First-principles data

ordered In0.4Ga0.6As [C2] was studied in r²SCAN, where its electron effective mass m* equals 0.04 m₀.
fergusonite yttrium niobate [C2/c] (+2.25% uniaxial strain along [001]) was studied in rev-vdW-DF2 (remark: doubtful), where its electron effective mass m* equals 1.43 m₀.
ordered MgGe0.5Sn0.5N2 [Pc] (+2% biaxial strain in the (001) plane) was studied in PBE+D3(BJ), where its electron effective mass m* equals 0.19 m₀.
titanium orthosilicate [P2_1] was studied in optB86b-vdW (remark: doubtful), where its electron effective mass m* equals 2.29 m₀.